First-principles data

At the PBE0-D3(BJ) level, the gas-phase reaction MoOBr4 → MoBr4 + O shows a Mo-O bond length to the leaving ligand in the reactant of 1.633 Å, a cumulative Wiberg-Mayer bond order of the leaving ligand to the remaining fragment of 2.02, a relaxed force constant of the bond that breaks of 942 N/m, a Bader charge of the leaving ligand in the reactant of -0.65 e and a bond snapping energy (electronic, unrelaxed fragments) of 625 kJ mol⁻¹.
At the r2SCAN level, an O atom (bonded to 3 In and 1 Ga; 3.44 Å from the defect) at an O vacancy (charge +2; the missing O was bonded to 2 In and 2 Zn; nearest metals In at 2.2 Å, In at 2.3 Å, Zn at 2.4 Å, Zn at 2.8 Å and Zn at 3.0 Å) in amorphous In-Ga-Zn-O (In:Ga:Zn = 3:1:1) (remark: not checked against measurements; a learned potential made the glass; without the cell's charged background, about 0.2 eV higher per unit of positive charge; with the core hole its sign may differ) shows an initial-state ΔBE(O 1s) vs. the O mean in the defect-free film of -0.13 eV and an O 1s binding energy shift without final-state effects, relative to the same atom in the absence of the defect of 0.01 eV.
According to transition-state theory on rev-vdW-DF2//r2SCAN+rVV10, the reaction [C6H5N]H* + HfCl4 → [C6H5N]HfCl3* + HCl at a full inhibitor layer of aniline (bound by aniline + OH* → C6H6N* + H2O; 2.3 per nm²), less one molecule per cell, on hydroxylated monoclinic ZrO2(-111) facet bearing 4.5 bridging OH groups per square nanometer (1.33 nm² supercell, gas pressure 10 Pa) (remark: not checked against measurements; a higher saddle may lie on the way; from a constrained structure, not a true saddle; with estimated vibrations) has a base-10 logarithm of the per-site net rate in s⁻¹ at 150 °C, assuming no competing reactions of -4.3, a base-10 logarithm of the per-site net rate in s⁻¹ at 250 °C, assuming no competing reactions of -1.0 and a base-10 logarithm of the per-site net rate in s⁻¹ at 350 °C, assuming no competing reactions of 1.3.
At the a collision-limit estimate on PBE0-D3(BJ) level, the gas-phase reaction [Li(NH2)]2 → 2 Li(NH2) (remark: not checked against measurements) shows a common logarithm of an upper bound on the high-pressure-limit rate constant in s⁻¹ at 200 °C of -10.5, a common logarithm of an upper bound on the high-pressure-limit rate constant in s⁻¹ at 300 °C of -5.6 and a common logarithm of an upper bound on the high-pressure-limit rate constant in s⁻¹ at 400 °C of -2.2.